Simulation summary

BaCaSr2Au8 (C2/m) | HSE06 (remark: doubtful: the cell and its end members may not have kept one structure) | energy of mixing from BaSrAu4 and CaSrAu4 in the Immm structure 10.02 meV/atom